formula, case, theory, remark, overall ΔE per removed atom [eV]
β-ZrF4(100) with one additional formula unit of ZrF4, "reaction Zr* + 4 F* + 3 HCOOH(g) → ZrF(HCOO)3(g) + 3 HF(g) at the added Zr atom (originally bonded to 6 F), periodic surface cell, 1.54 nm² in area", RPBE//r2SCAN+rVV10, r2SCAN+rVV10 missed its lab check on which materials etch, 1.09